{"compound": "CoPt7", "space_group": "Fm-3m", "method": "PBEsol+DMFT", "largest lasting magnetic moment of any d shell in the paramagnetic regime [Bohr magnetons]": 1.912, "maximum equal-time d-shell moment [Bohr magnetons]": 2.019}
{"compound": "ScV2B6", "space_group": "P6/mmm", "system": "Nb on the vanadium site (Nb_V), substituted fraction x = 1/12", "method": "r²SCAN", "average DOS within approximately ±0.4 eV of the Fermi level [states/eV per atom]": 0.308}
{"compound": "Ga5N2As3", "space_group": "C2", "system": "neutral Ga-site vacancy (V_Ga) (site 1 of 3), supercell size: 30 atoms, reference: pure elements", "method": "GGA-PBEsol", "formation energy E_f [eV]": 3.13}
{"compound": "Hg2CuTi-type Mn2CoGe (110)", "system": "t_film = 6.0 Å", "method": "GGA-PBEsol", "remark": "doubtful: the run may have ended in a false, metastable or unconverged electronic or spin state", "surface energy γ [J/m^2]": 2.36}